Simulation summary

H-transfer step from adsorbed CH3C(C)O to the Ru(10-15) surface, CH3C(C)O* → CH2C(C)O* + H*; r2SCAN+rVV10//rev-vdW-DF2 (remark: not checked against measurements); energy of reaction with all species adsorbed separately -0.41 eV